Task: estimate the PBE0@PBE result for an ultrathin sheet of ordered Ga0.5Al0.5Te (biaxial in-plane strain ε = +0.8%).
Answer: calculated smallest direct gap 3.594 eV

Q: What does GW (G0W0 from PBE) give for ZrCl4 (#13)?
A: The calculated smallest direct gap is 5.954 eV.

Task: estimate the DFT (PBEsol) result for GaBO2S (Ima2) (+3.6% shear strain between [010] and [001]).
Answer: calculated smallest direct gap 2.245 eV

Q: What does DFT (PBEsol) give for HfSnO4 (Cmmm) (-0.5% biaxial strain in the (001) plane)?
A: The calculated smallest direct gap is 2.348 eV.